(110) monoclinic RbSb2 surface (space group C2/m), 15.9 Å thick film by PBEsol → average distance from each atom to its closest neighbor 3.073 Å, z_max − z_min of the slab's atomic positions 15.36 Å, minimum interatomic distance 2.696 Å
(100) tetragonal CaAu2In2 surface (space group I4/mmm), 8.6 Å thick film by r2SCAN → average distance from each atom to its closest neighbor 2.821 Å, z_max − z_min of the slab's atomic positions 7.128 Å, minimum interatomic distance 2.701 Å
TiCrCl6, atomically thin sheet by PBEsol → average distance from each atom to its closest neighbor 2.352 Å, thickness between the outermost atoms 2.709 Å, cell parameter a 6.077 Å, average bond length from Cr to its 6 closest atoms 2.347 Å, average bond length from Ti to its 6 closest atoms 2.385 Å
(11-20) trigonal CaAu2AgZn2 surface (space group P-3m1), 8.9 Å thick film by r2SCAN → average distance from each atom to its closest neighbor 2.696 Å, z_max − z_min of the slab's atomic positions 6.660 Å, minimum interatomic distance 2.564 Å
LaGa2Al4 (space group Cmmm), (100) surface, 6.3 Å film by r2SCAN → average distance from each atom to its closest neighbor 2.716 Å, z_max − z_min of the slab's atomic positions 4.618 Å, minimum interatomic distance 2.464 Å
(11-20) trigonal MgBeZnTe3 surface (space group P3m1), 6.4 Å thick film by HSE06 → average distance from each atom to its closest neighbor 2.528 Å, z_max − z_min of the slab's atomic positions 4.889 Å, minimum interatomic distance 2.370 Å
(100) tetragonal SrCuSeF surface (space group P4/nmm), 6.0 Å thick film by HSE06 → average distance from each atom to its closest neighbor 2.391 Å, z_max − z_min of the slab's atomic positions 4.444 Å, minimum interatomic distance 2.359 Å
(11-20) rhombohedral Zr3C surface (space group R-3m), 6.5 Å thick film by r2SCAN → average distance from each atom to its closest neighbor 2.378 Å, z_max − z_min of the slab's atomic positions 4.867 Å, minimum interatomic distance 2.116 Å
(001) orthorhombic Sc3As2Se surface (space group Immm), 11.5 Å thick film by r2SCAN → average distance from each atom to its closest neighbor 2.682 Å, z_max − z_min of the slab's atomic positions 9.930 Å, minimum interatomic distance 2.621 Å
(010) monoclinic Nb2VSe4 surface (space group C2/m), 8.6 Å thick film by r2SCAN (remark: not the ground state) → average distance from each atom to its closest neighbor 2.532 Å, z_max − z_min of the slab's atomic positions 7.728 Å, minimum interatomic distance 2.473 Å
(10-11) trigonal LaAl2C2 surface (space group P-3m1), 5.5 Å thick film by r2SCAN → average distance from each atom to its closest neighbor 2.145 Å, z_max − z_min of the slab's atomic positions 3.759 Å, minimum interatomic distance 1.968 Å
MnFe3Co, (010) film, about 8 Å thick (on the ordered crystal's own axes), with Ni for the outermost Mn by PBEsol → average distance from each atom to its closest neighbor 2.371 Å, thickness between the outermost atoms 5.929 Å, substituent–host NN distance in the slab 2.370 Å
(10-10) hexagonal Sr2Au3Ga6 surface (space group P-62m), 20.3 Å thick film by r2SCAN → average distance from each atom to its closest neighbor 2.688 Å, z_max − z_min of the slab's atomic positions 18.36 Å, minimum interatomic distance 2.487 Å
SiSe (space group Cmc21), sheet, 1 layer by r2SCAN+D3(BJ) → average distance from each atom to its closest neighbor 2.296 Å, thickness between the outermost atoms 4.226 Å, cell parameter a 3.494 Å, unit-cell parameter b 3.967 Å
CoAgCu2 (space group R3m), (11-20) surface, 5.2 Å film by r2SCAN → average distance from each atom to its closest neighbor 2.441 Å, z_max − z_min of the slab's atomic positions 4.397 Å, minimum interatomic distance 2.300 Å
(110) cubic ScZrRuFe surface (space group F-43m), 8.9 Å thick film by PBEsol → average distance from each atom to its closest neighbor 2.654 Å, z_max − z_min of the slab's atomic positions 6.929 Å, minimum interatomic distance 2.617 Å